{"compound": "rhombohedral silver chromium disulfide (AgCrS2)", "space_group": "R3m", "system": "neutral missing Ag atom, periodic cell with 28 atoms", "method": "DFT-LDA", "total spin moment m_s of the cell [Bohr magnetons]": 20, "highest spin moment of any atom [Bohr magnetons]": 3.049}
{"compound": "Hf4Se7Te", "space_group": "Pm", "system": "Bi substituting for Se (site 1 of 7), 7.14% Bi", "method": "r2SCAN+D3(BJ)", "remark": "doubtful: the moment doesn't fit the electron count, so bands are partly filled on this k-mesh", "total spin moment m_s of the cell [Bohr magnetons]": 0.556, "highest spin moment of any atom [Bohr magnetons]": 0.158}
{"compound": "rhombohedral scandium indium aluminum nitride (Sc4In2AlN7)", "space_group": "R3m", "system": "neutral missing N atom (site 4 of 7), periodic cell with 42 atoms", "method": "DFT (PBEsol)", "remark": "doubtful", "total spin moment m_s of the cell [Bohr magnetons]": 0.199, "highest spin moment of any atom [Bohr magnetons]": 0.023}
{"compound": "BP", "space_group": "I-4m2", "system": "neutral B vacancy, under +1.6% of biaxial strain in the (001) plane, 32-atom cell", "method": "DFT (PBE)", "remark": "doubtful", "total spin moment m_s of the cell [Bohr magnetons]": 0.230, "highest spin moment of any atom [Bohr magnetons]": 0.021}
{"compound": "ZnSnS3", "space_group": "R3c", "system": "neutral Zn-on-Sn antisite, 30-atom cell", "method": "PW91", "remark": "doubtful: the moment doesn't fit the electron count, so bands are partly filled on this k-mesh", "total spin moment m_s of the cell [Bohr magnetons]": 1.657, "highest spin moment of any atom [Bohr magnetons]": 0.117}
{"compound": "Mg4CdS5", "space_group": "R3m", "system": "I substituting for S (site 1 of 5), 6.67% I", "method": "DFT (PBE)", "remark": "doubtful: the moment doesn't fit the electron count, so bands are partly filled on this k-mesh", "total spin moment m_s of the cell [Bohr magnetons]": 0.556, "highest spin moment of any atom [Bohr magnetons]": 0.030}
{"compound": "rhombohedral boron subphosphide (B6P)", "space_group": "R-3m", "system": "S dopant on a P site, 1/4 substitution", "method": "PW91", "total spin moment m_s of the cell [Bohr magnetons]": 0.970, "highest spin moment of any atom [Bohr magnetons]": 0.261}
{"compound": "alpha-calcium dihydride", "system": "neutral missing H atom (11-fold site), periodic cell with 48 atoms", "method": "DFT-LDA", "total spin moment m_s of the cell [Bohr magnetons]": 1, "highest spin moment of any atom [Bohr magnetons]": 0.048}
{"compound": "demicheleite-(Br) (bismuth thiobromide)", "space_group": "Pnma", "system": "Te dopant on a Br site, 25% Te-doped", "method": "r2SCAN+D4", "total spin moment m_s of the cell [Bohr magnetons]": 1, "highest spin moment of any atom [Bohr magnetons]": 0.445}
{"compound": "monoclinic bismuth(III) bromide (BiBr3)", "space_group": "C2/m", "system": "Pb dopant on a Bi site, 1/8 substitution", "method": "r2SCAN+D3(BJ)", "total spin moment m_s of the cell [Bohr magnetons]": 0.999, "highest spin moment of any atom [Bohr magnetons]": 0.170}
{"compound": "hexagonal yttrium scandium aluminum oxide (Y2ScAlO6)", "space_group": "P-6m2", "system": "neutral H interstitial defect, periodic cell with 30 atoms", "method": "SCAN", "total spin moment m_s of the cell [Bohr magnetons]": 1, "highest spin moment of any atom [Bohr magnetons]": 0.285}
{"compound": "monoclinic HfTiZr2Si4O16", "space_group": "C2", "system": "neutral missing Si atom (site 1 of 3), periodic cell with 24 atoms", "method": "r2SCAN+D3(BJ)-ATM", "total spin moment m_s of the cell [Bohr magnetons]": 4, "highest spin moment of any atom [Bohr magnetons]": 0.741}
{"compound": "In3GaN4", "space_group": "P3m1", "system": "neutral N vacancy (site 2 of 4), 32-atom cell", "method": "PBE+D3(BJ)", "remark": "doubtful", "total spin moment m_s of the cell [Bohr magnetons]": 0.190, "highest spin moment of any atom [Bohr magnetons]": 0.025}
{"compound": "monoclinic iron arsenide sulfide (FeAsS)", "space_group": "P2_1/c", "system": "neutral Fe-on-S antisite, periodic cell with 36 atoms", "method": "DFT (PBEsol)", "remark": "doubtful", "total spin moment m_s of the cell [Bohr magnetons]": 2}
{"compound": "beta-carborundum", "system": "In dopant on a Si site, 1/16 substitution", "method": "DFT-LDA", "remark": "doubtful", "total spin moment m_s of the cell [Bohr magnetons]": 0.069, "highest spin moment of any atom [Bohr magnetons]": 0.009}
{"compound": "MnS", "space_group": "R-3m", "system": "neutral H interstitial, 28-atom cell", "method": "r2SCAN+rVV10", "total spin moment m_s of the cell [Bohr magnetons]": 1, "highest spin moment of any atom [Bohr magnetons]": 4.293}